compound  symmetry  functional  total magnetic moment per atom [μ_B/atom]
TiBaHO$_2$  P4/mmm, no. 123  r2SCAN  0.00